Be-site Al (AlBe) in Na2BeB2O5 in No. 15 (in the growth regime where the defect forms most readily) was studied in r2SCAN with HSE06 band edges, where its E_form (E_F at midgap) equals -0.24 eV.

Within r2SCAN with HSE06 band edges, the H interstitial (H_i) in stannite copper cadmium tin selenide in No. 121 (in the growth regime where the defect forms most readily) is found to have an E_form (E_F at midgap) of 1.32 eV.